DFT results

compound	space group	theory	volume [Å³/atom]
GaAlO3	Cm	DFT (PBEsol)	10.0